Simulation summary

Task: estimate the r2SCAN result for (30-31)[1-210] symmetric tilt grain boundary in hcp Ti (remark: this method missed its lab check; r2SCAN puts another bulk phase lower; may depend on the cell's size).
Answer: grain boundary energy per unit area 0.610 J m⁻² and grain-boundary free volume per unit area 0.16 Å